Computed values

crystal	symmetry	theory	remark	net magnetization [μ_B/atom]
Ga1 La3	#221	DFT-r2SCAN	the magnetic order is undecided	0.00
SrMgAl2	Cmcm	DFT-r2SCAN	-	0.00
Th2BeAlSi2	P-6m2	DFT-r2SCAN	-	0.00
cotunnite-type SnCl2	#62	rev-vdW-DF2	-	0.00
Pd2 S3 Tl1	#166	DFT-r2SCAN	-	0.00
AcZn3N3	R-3	DFT-HSE06	-	0.00
Ac1 Na1 Sb2 Te1	#129	r²SCAN+rVV10	-	0.00
Mo1 O5 Te1	#46	r²SCAN+rVV10	-	0.00